Formula, Space group, Theory, net spin moment [μ_B/atom]
barium monoferrite (BaFe₂S₄), -, r2SCAN+rVV10, 0.00
orthorhombic RbPdCrF₆, #47, r2SCAN+U, 0.00